First-principles data

Crystal, Space group, System, Functional, Density of electronic states g(E) within roughly 0.4 eV on either side of the Fermi level [states/eV per atom]
SnGe4Si, P1, "In substituting for Sn (next to 2 Ge and 2 Si), 1 in 4", rev-vdW-DF2, 0.160